Formula, Symmetry, Functional, Result
GaTi3H, Pm-3m, r²SCAN, shortest Ti–H distance 2.02 angstrom; shortest Ti–Ga distance 2.85 angstrom
SrMnF6, P-31c, r2SCAN+U, shortest Mn–F distance 1.81 angstrom; shortest Sr–F distance 2.45 angstrom
V2AtBr5, C2, r2SCAN+U+rVV10, shortest V–Br distance 2.51 angstrom; shortest V–At distance 2.83 angstrom
InBiNa2I6, R3, r2SCAN+rVV10, shortest Bi–I distance 3.09 angstrom; shortest Na–I distance 3.16 angstrom; shortest In–I distance 3.33 angstrom
Fe2OF3, Pmn21, r2SCAN+U, shortest Fe–O distance 1.87 angstrom; shortest Fe–F distance 1.97 angstrom
Al5AuTi6, P2/m, r²SCAN, shortest Au–Al distance 2.74 angstrom; distance between nearest titanium atoms 2.76 angstrom; distance between nearest aluminum atoms 2.78 angstrom
CsRb2Cu2Cl6, C2/m, r2SCAN+rVV10, shortest Cu–Cl distance 2.20 angstrom; shortest Rb–Cl distance 3.25 angstrom; shortest Cs–Cl distance 3.46 angstrom
SnY3S2, P-3m1, r²SCAN, shortest Y–S distance 2.79 angstrom; shortest Y–Sn distance 3.07 angstrom
InSb2Se, R3m, r2SCAN+rVV10, shortest In–Se distance 2.72 angstrom; distance between nearest antimony atoms 2.89 angstrom
PdNi3Ti2HfAs4, Pm, r²SCAN, shortest Ni–As distance 2.34 angstrom; shortest Pd–As distance 2.43 angstrom; shortest Ti–As distance 2.49 angstrom; shortest Hf–As distance 2.70 angstrom
Y2Cr4Zn3C3, C2/c, r²SCAN, shortest Cr–C distance 1.99 angstrom; shortest Y–C distance 2.41 angstrom; distance between nearest zinc atoms 2.67 angstrom
Ag2Ba4N, I4/mmm, r²SCAN, shortest Ba–N distance 2.73 angstrom; shortest Ba–Ag distance 3.40 angstrom